First-principles data

PtPdGeSi in Pmn21 | PBE | DOS at EF 0.299 states/eV per atom
HfZrCl8 in P2 | PBE+D3(BJ) (remark: doubtful) | hole conductivity effective mass (directional harmonic mean) 1.986 m0
RuRh in Pm-3m, cubic | SCAN (remark: doubtful) | formation enthalpy 0.50 eV/atom
Zr5C2N3 in R-3m, +2.4% biaxial strain in the (0001) plane, other dimensions held | SevenNet-l3i5 (machine-learned potential) | strain energy per atom 23.76 meV/atom | mean in-plane normal stress in the tension-positive convention 11.90 GPa
Sn2Ge2Se5S3, 2D slab, strained -2.4% along both in-plane axes | PBEsol (remark: doubtful) | E_vac − E_VBM 5.73 eV
TaNb3 in Fm-3m | WC | V/N 17.7 Å3/atom
BeZn4Te5 in I-4m2, tetragonal | PBE | V/N 28.1 Å3/atom
BaLiTeF in P4/nmm, tetragonal, (110) plane strained biaxially by -0.8% | PBEsol | calculated smallest direct gap 2.519 eV
WMoS4, 2D slab, strained +2% along both in-plane axes | r²SCAN | E_vac − E_VBM 5.88 eV
nitratine (NaNO3) in R-3c, -0.75% biaxial strain in the (0001) plane | PBE | calculated smallest direct gap 3.305 eV
Cd6S5Se in P3m1, trigonal | PBE | effective mass of electrons 0.11 m0
Ta2GaC MAX phase in P63/mmc | PBEsol | formation enthalpy -0.60 eV/atom